Calculated properties

| Compound | System | Method | Remark | 0 K thermochemical threshold energy [eV] |
|---|---|---|---|---|
| BHI + H⁻ channel of DEA to gaseous BH2I | - | B2GP-PLYP-D3(BJ)//ωB97X-D3(BJ) | not checked against measurements | 3.83 |
| the gas-phase ion-pair formation e⁻ + MoOF3 → MoOF2⁺ + F⁻ + e⁻ | - | PBE0-D3(BJ)//ωB97X-D3(BJ) | not checked against measurements | 10.91 |
| the gas-phase dissociative ionization e⁻ + RuH2 → RuH + H⁺ + 2 e⁻ | - | r²SCAN-D4//ωB97X-D3(BJ) | not checked against measurements | 16.26 |
| electron-impact ion-pair formation from gas-phase HCHO giving HCO⁺ and H⁻ | - | PBE0-D3(BJ)//ωB97X-D3(BJ) | not checked against measurements | 11.43 |
| dissociative electron attachment to gas-phase SeO2Br2 yielding SeO2Br⁻ + Br | - | r²SCAN-D4//ωB97X-D3(BJ) | not checked against measurements | -2.83 |
| dissociative electron attachment to gas-phase SiH3(NH2) yielding SiH2(NH2)⁻ + H | - | r²SCAN-D4//ωB97X-D3(BJ) | not checked against measurements | 2.83 |
| dissociative ionization of gas-phase NHCl by electron impact to give NCl⁺ + H + 2e⁻ | - | ωB97M-V//ωB97X-D3(BJ) | not checked against measurements | 14.12 |
| dissociative ionization of gas-phase TaHCl4 by electron impact to give TaCl4⁺ + H + 2e⁻ | - | CCSD(T)//ωB97X-D3(BJ) | not checked against measurements | 9.62 |
| gas-phase dissociative ionization e⁻ + Mg(OH)(OEt) → Mg(OEt) + OH⁺ + 2 e⁻ | - | CCSD(T)//ωB97X-D3(BJ) | not checked against measurements | 17.63 |
| electron-impact ion-pair formation from gas-phase CFClI2 giving CClI2⁺ and F⁻ | - | PBE0-D3(BJ)//ωB97X-D3(BJ) | not checked against measurements | 8.59 |
| the gas-phase ion-pair formation e⁻ + Ga(NEt2)3 → Ga(NEt2)2⁻ + NEt2⁺ (rearranged) + e⁻ | - | PBE0-D3(BJ)//ωB97X-D3(BJ) | not checked against measurements | 6.65 |
| the gas-phase dissociative electron attachment e⁻ + Sn(OMe)2 → Sn(OMe)⁻ + OCH3 | - | ωB97M-V//ωB97X-D3(BJ) | not checked against measurements | 2.58 |
| dissociative electron attachment to gas-phase Co(SiCl3) giving SiCl3⁻ and Co | - | r²SCAN-D4//ωB97X-D3(BJ) | not checked against measurements | -0.12 |
| the gas-phase dissociative electron attachment e⁻ + Co(acac)3 → Co(acac)2 + acac⁻ | acac: acetylacetonato | r²SCAN-D4//ωB97X-D3(BJ) | not checked against measurements | -0.13 |
| the gas-phase dissociative ionization e⁻ + Ge(SiH3)2 → Ge(SiH3) + SiH3⁺ + 2 e⁻ | - | ωB97M-V//ωB97X-D3(BJ) | not checked against measurements | 10.47 |
| HfCl + O⁻ channel of DEA to gaseous HfOCl | - | PBE0-D3(BJ)//ωB97X-D3(BJ) | not checked against measurements | 6.17 |